Simulation summary

Crystal	Space group	System	Theory	Remark	Result
tetragonal Fe₅Co₃PtNi	P4mm	-0.5% uniaxial strain along [110]	PBEsol	-	average DOS within approximately ±0.2 eV of the Fermi level 0.865 states/eV per atom; spin polarisation near the Fermi level -60.63 %; largest single-site spin moment (m_max) 2.721 Bohr magnetons; strain energy per atom 0.143 meV per atom; stress along the uniaxial loading direction (positive for tension) -0.825 GPa
rhombohedral TiZr₃C₃	R3m	-	PBEsol	-	average DOS within approximately ±0.2 eV of the Fermi level 0.381 states/eV per atom
rhombohedral HgZn₄As₃	R-3m	on the lattice of NaZn4As3	PBEsol	-	average DOS within approximately ±0.2 eV of the Fermi level 0.278 states/eV per atom
delta-AuSn	-	+2% biaxial strain in the (0001) plane	PBEsol+D3(BJ)	-	average DOS within approximately ±0.2 eV of the Fermi level 0.326 states/eV per atom; mean magnitude of the group velocity on the Fermi surface 11.58 10⁵ m/s; strain energy per atom 8.903 meV per atom; mean in-plane stress σ_∥ (positive = tensile) 3.399 GPa
tetragonal Hg₂SnS₂Te	I4/mmm	-	LDA	-	average DOS within approximately ±0.2 eV of the Fermi level 0.293 states/eV per atom
tetragonal lithium tetrathioantimonate	I4/mmm	-	PBEsol	-	average DOS within approximately ±0.2 eV of the Fermi level 0.545 states/eV per atom
tetragonal LaBiS	P4/nmm	-2.4% biaxial strain in the (001) plane, other dimensions held	LAK	doubtful: the k-mesh, or the interpolation on it, may be too coarse	average DOS within approximately ±0.2 eV of the Fermi level 0.079 states/eV per atom
NdSe3	Cmcm	on the lattice of NdTe3	BEEF-vdW	-	average DOS within approximately ±0.2 eV of the Fermi level 0.562 states/eV per atom; spin polarisation near the Fermi level 10.16 %; largest single-site spin moment (m_max) 3.025 Bohr magnetons
trigonal thulium oxide selenide	P-3m1	on the lattice of Tm2O2S	r2SCAN	-	average DOS within approximately ±0.2 eV of the Fermi level 0.515 states/eV per atom; spin polarisation near the Fermi level -97.59 %; largest single-site spin moment (m_max) 1.879 Bohr magnetons
hexagonal Zr₄AuC₂As	P-6m2	-	vdW-DF2	-	average DOS within approximately ±0.2 eV of the Fermi level 0.502 states/eV per atom
trigonal Ni₂AuIn₂	P3m1	-	r2SCAN+SOC	-	average DOS within approximately ±0.2 eV of the Fermi level 0.503 states/eV per atom
rhombohedral cobalt(IV) oxide	R-3m	-	LDA	-	average DOS within approximately ±0.2 eV of the Fermi level 0.873 states/eV per atom; mean magnitude of the group velocity on the Fermi surface 1.495 10⁵ m/s; spin polarisation near the Fermi level -46.92 %; largest single-site spin moment (m_max) 0.580 Bohr magnetons
tetragonal CaAgSe₂	P4/mmm	-	TPSS	-	average DOS within approximately ±0.2 eV of the Fermi level 0.386 states/eV per atom; mean magnitude of the group velocity on the Fermi surface 5.991 10⁵ m/s
trigonal W₂SnS₆	P3m1	-3% biaxial strain in the (0001) plane	rev-vdW-DF2	-	average DOS within approximately ±0.2 eV of the Fermi level 0.177 states/eV per atom; strain energy per atom 25.55 meV per atom; mean in-plane stress σ_∥ (positive = tensile) -6.994 GPa
MnFeSe2	P-4m2	+3% uniaxial strain along [001]	r2SCAN+D3(BJ)	-	average DOS within approximately ±0.2 eV of the Fermi level 0.475 states/eV per atom; mean magnitude of the group velocity on the Fermi surface 3.533 10⁵ m/s; spin polarisation near the Fermi level -0.44 %; largest single-site spin moment (m_max) 2.777 Bohr magnetons; strain energy per atom 1.983 meV per atom; stress along the uniaxial loading direction (positive for tension) 1.129 GPa
rhombohedral Ni₂Cu₄Al	R3m	-	OFR2	-	average DOS within approximately ±0.2 eV of the Fermi level 0.636 states/eV per atom; largest single-site spin moment (m_max) 0.318 Bohr magnetons